DFT results

According to DFT-r2SCAN, Na2GaF5 (Cmcm) has an electron density of states mass of 0.60 m_e, an effective density of conduction states at 300 K of 1.2e+19 per cm³, a distance to the next conduction band of 1.08 eV, a hole mass of 9.9 m_e, a hole density of states mass of 14 m_e and an effective density of valence states at 300 K of 1.3e+21 per cm³.
At the r2SCAN+rVV10 level, C10H14O3Se (P-1, triclinic) shows an electron density of states mass of 12 m_e, an effective density of conduction states at 300 K of 1e+21 per cm³, a distance to the next conduction band of 0.03 eV, a hole mass of 8.2 m_e, a hole density of states mass of 9.6 m_e and an effective density of valence states at 300 K of 7.4e+20 per cm³.